First-principles data

Within r2SCAN+rVV10, hexagonal LaPt3B [P6/mmm] ((0001) in-plane biaxial strain of -1.6%) is found to have a DOS near E_F (about ±0.2 eV) of 0.379 states/eV per atom.